Simulation summary

We ran MACE-MPA-0 (machine-learned potential) on Si4C2SnGe (I-4) and found that its bulk modulus B0 is 103 GPa.

We ran PET-OMAD-S (machine-learned potential) on Cl8 Cs3 K1 Pd2 (Fmmm, orthorhombic) and found that its bulk modulus B0 is 12 GPa.

We ran BLYP+D3 on Cs2Mg2Br3I3 (P-6m2) and found that its bulk modulus B0 is 19 GPa.

We ran PET-MAD-S 1.6 (machine-learned potential) on SnGe3Si4C8 (R3m) and found that its bulk modulus B0 is 190 GPa.

When Ba1 O2 S2 Sr1 Zn2 (Amm2, orthorhombic) is calculated with r2SCAN+D3(BJ), the bulk modulus B0 is 73 GPa.

When As5 P1 V6 (P-62m, hexagonal) is calculated with PET-OMat-S (machine-learned potential), the bulk modulus B0 is 145 GPa.

We ran SevenNet-l3i5 (machine-learned potential) on Ba1 O6 Sr1 Ti1 Zr1 (F-43m, cubic) and found that its bulk modulus B0 is 159 GPa.

We ran PET-MAD-S 1.6+D3(BJ) (machine-learned potential) on S3 Sb4 Se3 (C2/m, monoclinic) and found that its bulk modulus B0 is 36 GPa.

When Mg1 Te5 Zn4 (R3m, rhombohedral) is calculated with DFT-PBE, the bulk modulus B0 is 41 GPa.

When Cs1 O4 Rb3 (C2, monoclinic) is calculated with DFT-PBEsol, the bulk modulus B0 is 28 GPa.

When Co1 Ir1 Si2 (P21, monoclinic) is calculated with MACE-MPA-0+D3(BJ) (machine-learned potential), the bulk modulus B0 is 315 GPa.

We ran PET-MAD-S 1.6 (machine-learned potential) on InGa2Al3PN5 (Cm) and found that its bulk modulus B0 is 157 GPa.

When Ge2 Si4 Ti3 (C222, orthorhombic) is calculated with SevenNet-l3i5 (machine-learned potential), the bulk modulus B0 is 139 GPa.

We ran DFT (LDA) on Cd1 Hg1 Te2 (P-4m2, tetragonal) and found that its bulk modulus B0 is 47 GPa.

We ran SevenNet-l3i5 (machine-learned potential) on HfZrCN (P3m1) and found that its bulk modulus B0 is 237 GPa.

When In2Ga3AlAs5P (Cm) is calculated with MACE-MPA-0 (machine-learned potential), the bulk modulus B0 is 61 GPa.

We ran WC on Se1 Sr2 Te1 (P4/mmm, tetragonal) and found that its bulk modulus B0 is 40 GPa.

When Sn2S3Se (R-3m) is calculated with DFT-PBEsol, the bulk modulus B0 is 40 GPa.

We ran PET-OMat-S (machine-learned potential) on K2NaAlAsP (Ima2) and found that its bulk modulus B0 is 22 GPa.

We ran DFT (LDA) on Bi1 K1 Rb2 (F-43m, cubic) and found that its bulk modulus B0 is 14 GPa.

When CoCu (P63/mmc) is calculated with SevenNet-0 (machine-learned potential), the bulk modulus B0 is 147 GPa.

When Al4 Ta1 Ti1 (Amm2, orthorhombic) is calculated with PET-OMat-S (machine-learned potential), the bulk modulus B0 is 119 GPa.

We ran SevenNet-0 (machine-learned potential) on Fe1 Ni1 Pt3 Y1 (P-6m2, hexagonal) and found that its bulk modulus B0 is 149 GPa.

Experiment gives AlSb (F-43m) a bulk modulus of 59.3 GPa (single crystal, 300 K). When aluminum antimonide is calculated with PBE+D4, the bulk modulus B0 is 55 GPa.

We ran DFT-PBE on Br1 Cl1 P2 Pb2 Sn2 (P2/m, monoclinic) and found that its bulk modulus B0 is 40 GPa.

When Ag1 Bi2 Na1 P4 Se12 (P1, triclinic) is calculated with PET-OMat-S (machine-learned potential), the bulk modulus B0 is 16 GPa.

We ran SevenNet-0 (machine-learned potential) on potassium hexafluorotitanate (P-3m1, trigonal) and found that its bulk modulus B0 is 27 GPa.

We ran PET-MAD-S 1.6 (machine-learned potential) on Ru2 Ta1 Ti1 (P4/mmm, tetragonal) and found that its bulk modulus B0 is 161 GPa.

When MgSc7 (P-6m2) is calculated with PET-MAD-S 1.6 (machine-learned potential), the bulk modulus B0 is 46 GPa.

We ran DFT-PBE on LiFeF4 (Cmmm) (remark: not the ground state) and found that its bulk modulus B0 is 53 GPa.

We ran r2SCAN+D3(BJ) on Al4 As3 Ga2 Sb3 (Pm, monoclinic) and found that its bulk modulus B0 is 66 GPa.

When Cs1 I6 Rb1 Sn1 (F-43m, cubic) is calculated with DFT-PBE, the bulk modulus B0 is 7 GPa.